DFT results

O on C's site near the interface of nitrided SiO2 on the polar faces of 4H-SiC, 0.9 Å into the 4H-SiC from interface 1, the Si face, (0001), of 4H-SiC against nitrided SiO2
functional: HISS
remark: one site in one model; shallow levels aren't counted
stable charge with the Fermi level at the VBM of 4H-SiC: 2 e
stable charge with the Fermi level at the CBM of 4H-SiC: 0.00 e